Calculated properties

| crystal | symmetry | case | theory | remark | result |
|---|---|---|---|---|---|
| FNdSe | Cmme | with the lattice vectors of NdTeF | HSE06 | - | calculated band gap 1.79 eV |
| AuBaInPt | R3m | - | PBEsol | - | Debye temperature from elastic wave velocities 172.3 K |
| Ca2PtRh3 | R-3m | - | r2SCAN | - | theoretical density 9.075 g/cm³; mean NN distance 2.811 Å; lattice constant a 5.308 Å; c 13.14 Å; avg. NN distance at the Rh site (6 neighbors) 2.660 Å |
| ordered Cs0.5Rb0.5HI2 | I422 | - | HSE06 | - | V/N 42.0 Å^3/atom |
| TeTi3 | Pm-3m | - | HSE12s | - | calculated band gap 0.00 eV |
| dipotassium selenide (K2Se) | Fdd2 | - | EV93 | - | average high-frequency dielectric constant 3.291; static refractive index n(0) averaged over directions 1.814 |
| BiGaO3 | Cm | at 9 GPa | LDA | - | calculated band gap 1.88 eV |
| WP2 | Cmc21 | +2.25% shear strain between [010] and [100] | HSE06 | - | near-Fermi-level density of states (DOS, window half-width ≈ 0.2 eV) 0.138 states/eV per atom |
| Al2GeO | I-42d | - | HSE06 | - | near-Fermi-level density of states (DOS, window half-width ≈ 0.2 eV) 0.034 states/eV per atom |
| ordered CsRb0.5Na1.5As | R-3m | - | HSE06 | doubtful: the cell and its end members may not have kept one structure | excess enthalpy over a mechanical mixture of R-3m Cs3Na3As2 and R-3m Rb3Na3As2 14.68 meV/atom |
| K2NaLiZn2Te4 | C222 | - | r2SCAN | - | low-frequency dielectric constant 13.9 |
| InLaSrZn3 | P3m1 | - | MACE-MPA-0 (machine-learned potential) | without LO-TO splitting | top zone-centre optical mode 156 cm⁻¹ |